Computed values

* BiTiO3 (#194): PBEsol+DMFT largest paramagnetic-state d-shell local moment at long times 0.461 Bohr magnetons, largest unscreened (instantaneous) d-shell local moment 1.328 Bohr magnetons, quasiparticle mass renormalization 1.745
* Ir7Pd2 (#189): PBEsol+DMFT largest paramagnetic-state d-shell local moment at long times 0.054 Bohr magnetons, largest unscreened (instantaneous) d-shell local moment 0.837 Bohr magnetons, quasiparticle mass renormalization 1.019
* Pd2Ge2TeSe (#4): PBEsol+DMFT largest paramagnetic-state d-shell local moment at long times 0.000 Bohr magnetons, largest unscreened (instantaneous) d-shell local moment 0.832 Bohr magnetons, quasiparticle mass renormalization 1.014
* half-Heusler TiPtGe (#216): PBEsol+DMFT largest paramagnetic-state d-shell local moment at long times 0.068 Bohr magnetons, largest unscreened (instantaneous) d-shell local moment 1.573 Bohr magnetons
* Co2AgPd (#11): PBEsol+DMFT largest paramagnetic-state d-shell local moment at long times 1.380 Bohr magnetons, largest unscreened (instantaneous) d-shell local moment 1.795 Bohr magnetons, quasiparticle mass renormalization 3.492
* Ta5TiGa2C2 (Amm2): PBEsol+DMFT largest paramagnetic-state d-shell local moment at long times 0.093 Bohr magnetons, largest unscreened (instantaneous) d-shell local moment 1.563 Bohr magnetons, quasiparticle mass renormalization 1.029
* L21 MnCo2Al, -0.8% biaxial strain in the (110) plane: PBEsol+DMFT largest paramagnetic-state d-shell local moment at long times 3.147 Bohr magnetons, largest unscreened (instantaneous) d-shell local moment 3.389 Bohr magnetons
* Mn2Fe5Pd3 (#10): PBEsol+DMFT largest paramagnetic-state d-shell local moment at long times 2.580 Bohr magnetons, largest unscreened (instantaneous) d-shell local moment 2.785 Bohr magnetons
* Mn4Co2GaSi (#115), -1.2% biaxial strain in the (001) plane: PBEsol+DMFT largest paramagnetic-state d-shell local moment at long times 2.688 Bohr magnetons, largest unscreened (instantaneous) d-shell local moment 3.047 Bohr magnetons
* La2Rh4FeBi3 (#115): PBEsol+DMFT (remark: not the ground state) largest paramagnetic-state d-shell local moment at long times 2.759 Bohr magnetons, largest unscreened (instantaneous) d-shell local moment 2.905 Bohr magnetons
* MoGaO2 (R-3m): PBEsol+DMFT largest paramagnetic-state d-shell local moment at long times 0.094 Bohr magnetons, largest unscreened (instantaneous) d-shell local moment 1.624 Bohr magnetons, quasiparticle mass renormalization 1.141
* MnSn2 (#140), +2.4% biaxial strain in the (110) plane: PBEsol+DMFT largest paramagnetic-state d-shell local moment at long times 3.186 Bohr magnetons, largest unscreened (instantaneous) d-shell local moment 3.413 Bohr magnetons
* Mn4FeCoAl6 (#38): PBEsol+DMFT largest paramagnetic-state d-shell local moment at long times 1.954 Bohr magnetons, largest unscreened (instantaneous) d-shell local moment 2.552 Bohr magnetons
* MoPt2Co (Cmcm): PBEsol+DMFT largest paramagnetic-state d-shell local moment at long times 0.540 Bohr magnetons, largest unscreened (instantaneous) d-shell local moment 1.790 Bohr magnetons, quasiparticle mass renormalization 1.469
* Ti2Ir5Mn (#38): PBEsol+DMFT largest paramagnetic-state d-shell local moment at long times 3.101 Bohr magnetons, largest unscreened (instantaneous) d-shell local moment 3.368 Bohr magnetons
* HfTa2Fe3 (#123), on the lattice of NbTa2Fe3: PBEsol+DMFT largest paramagnetic-state d-shell local moment at long times 0.782 Bohr magnetons, largest unscreened (instantaneous) d-shell local moment 1.830 Bohr magnetons, quasiparticle mass renormalization 1.928
* L12 TaRh3 (#221): PBEsol+DMFT largest paramagnetic-state d-shell local moment at long times 0.058 Bohr magnetons, largest unscreened (instantaneous) d-shell local moment 1.264 Bohr magnetons, quasiparticle mass renormalization 1.131
* Hf6NiAs2 (#189): PBEsol+DMFT largest paramagnetic-state d-shell local moment at long times 0.055 Bohr magnetons, largest unscreened (instantaneous) d-shell local moment 1.075 Bohr magnetons, quasiparticle mass renormalization 1.022
* Ti4Pt5Al (#123), on the lattice of Ti4Ru5Al: PBEsol+DMFT largest paramagnetic-state d-shell local moment at long times 0.204 Bohr magnetons, largest unscreened (instantaneous) d-shell local moment 1.615 Bohr magnetons, quasiparticle mass renormalization 1.157
* Ti4CoAg (#123): PBEsol+DMFT largest paramagnetic-state d-shell local moment at long times 0.322 Bohr magnetons, largest unscreened (instantaneous) d-shell local moment 1.682 Bohr magnetons, quasiparticle mass renormalization 1.334
* MgBeMn2Te4 (#8), +4.5% uniaxial strain along [010], other dimensions held: PBEsol+DMFT largest paramagnetic-state d-shell local moment at long times 4.777 Bohr magnetons, largest unscreened (instantaneous) d-shell local moment 4.801 Bohr magnetons
* VO2 (#225): PBEsol+DMFT largest paramagnetic-state d-shell local moment at long times 1.008 Bohr magnetons, largest unscreened (instantaneous) d-shell local moment 1.552 Bohr magnetons
* V4HfSiN2 (P-6m2): PBEsol+DMFT largest paramagnetic-state d-shell local moment at long times 0.223 Bohr magnetons, largest unscreened (instantaneous) d-shell local moment 1.833 Bohr magnetons, quasiparticle mass renormalization 1.242
* InMn2Rh3 (#123), +0.8% uniaxial strain along [001]: PBEsol+DMFT largest paramagnetic-state d-shell local moment at long times 3.823 Bohr magnetons, largest unscreened (instantaneous) d-shell local moment 3.949 Bohr magnetons
* Co5Ni4 (#139): PBEsol+DMFT largest paramagnetic-state d-shell local moment at long times 0.944 Bohr magnetons, largest unscreened (instantaneous) d-shell local moment 1.651 Bohr magnetons, quasiparticle mass renormalization 2.426
* FeRu2Ga (#225), at 6 GPa: PBEsol+DMFT largest paramagnetic-state d-shell local moment at long times 2.526 Bohr magnetons, largest unscreened (instantaneous) d-shell local moment 2.771 Bohr magnetons
* Fe5Co2Ni (#139), -2% biaxial strain in the (001) plane: PBEsol+DMFT largest paramagnetic-state d-shell local moment at long times 2.280 Bohr magnetons, largest unscreened (instantaneous) d-shell local moment 2.604 Bohr magnetons
* CrTaN2 (#8): PBEsol+DMFT largest paramagnetic-state d-shell local moment at long times 2.610 Bohr magnetons, largest unscreened (instantaneous) d-shell local moment 2.886 Bohr magnetons
* Hf3Fe2Ni (I4/mmm), I4/mmm order with 56% unlike pairs: PBEsol+DMFT largest paramagnetic-state d-shell local moment at long times 0.262 Bohr magnetons, largest unscreened (instantaneous) d-shell local moment 1.696 Bohr magnetons, quasiparticle mass renormalization 1.300
* CaCoS2O8 (C2/m), -1% uniaxial strain along [100]: PBEsol+DMFT largest paramagnetic-state d-shell local moment at long times 2.885 Bohr magnetons, largest unscreened (instantaneous) d-shell local moment 2.905 Bohr magnetons
* Ti3S3Se2Te (#156): PBEsol+DMFT largest paramagnetic-state d-shell local moment at long times 0.160 Bohr magnetons, largest unscreened (instantaneous) d-shell local moment 1.537 Bohr magnetons, quasiparticle mass renormalization 1.142
* Fe3CoPt4 (#12): PBEsol+DMFT largest paramagnetic-state d-shell local moment at long times 2.601 Bohr magnetons, largest unscreened (instantaneous) d-shell local moment 2.829 Bohr magnetons